Q: What does rev-vdW-DF2//r²SCAN+rVV10 give for the reaction [C5H7O2]* + HfCp2Me2 → Me* + [C5H7O2]Hf(C5H5)2Me* (HfCp2Me2 = bis(cyclopentadienyl)dimethylhafnium) at a full inhibitor layer of acetylacetone (enol) (bound by Hacac + OH* → C5H7O2* + H2O; 3.3 per nm²), less one molecule per cell, on a-HfO2 with a surface OH coverage of 6.7 per nm² (1.19 nm² cell) (remark: not checked against measurements; an unconfirmed saddle; one patch of a glass that a learned potential made)?
A: The transition-state energy relative to the separated reactants is 0.97 eV and the surface reaction barrier starting from the adsorbed state is 1.51 eV.

Q: What does harmonic transition-state theory on RPBE//rev-vdW-DF2 give for the reaction Al(EtCp)(CH3)* → Al(CH3)* + (EtCp)* on Al/Ni-terminated NiAl(110)?
A: The log10 k_f(200 °C) in s⁻¹ is 6.8, the log10 k_f(300 °C) in s⁻¹ is 7.7, the log10 k_f(400 °C) in s⁻¹ is 8.4 and the log10 of the reverse reaction rate per site in s⁻¹ at unit coverages and 300 °C is 9.0.